tetragonal N4 Nb1 Ta1 Ti2 (#139), (100)-oriented surface, film thickness 10.8 Å; r²SCAN; work function Φ: 2.89 eV